DFT results

crystal; system; method; shortest Cu-Ni distance from the solute [Å]; shortest Cu-Al distance from the solute [Å]; Bader charge of the Cu solute [e]; Voronoi volume of the Cu solute [Å³]
Cu substituting for Ni at the Σ3 (111)[1-10] symmetric tilt grain boundary in CsCl-type NiAl; most stable site, one solute atom per 0.57 nm²; DFT (r2SCAN); 2.34; 2.40; -1.55; 12.3